r²SCAN ΔSCF on r²SCAN+rVV10 geometries run on α-cristobalite SiO2(101) with OSiMe3 and OH coverages of 2.4 and 2.4 nm⁻², C atom (in a molecule with no bond to the surface; bonded to 3 H and O) of intact adsorbed MeOH, surface concentration Γ = 0.61 nm⁻² (remark: not checked against measurements; one of several forms of this termination) finished: C 1s XPS chemical shift from C bound to 3 H and one O in gaseous methanol = -1.25 eV, initial-state part of the C 1s shift (relative to C bonded to 3 H and O in gaseous MeOH) = -0.04 eV, final-state (screening) part of the C 1s shift (relative to C bonded to 3 H and O in gaseous MeOH) = -1.21 eV